Computed values

Formula & Case & Theory & Remark & Decrease in the lattice contribution to the thermal conductivity at 300 K [%] \\
\hline
β-trisilicon tetranitride & $\mathrm{Mn_{Si}}$ defect, charge -2, 5 unpaired electrons, no free-carrier scattering, 1e20 defects/cm³, averaged over directions & HSE06 (partly with r2SCAN force constants) + T-matrix and Boltzmann transport & the same calculation in r2SCAN missed its lab check on dopants that give free carriers; the defect's scattering is probably a little low; leaves out scattering by the defect's spin or reorientation; may not be converged in the phonon mesh; this method makes the pure crystal's conductivity far too high; a defect's relative effect may be much too large & 64 \\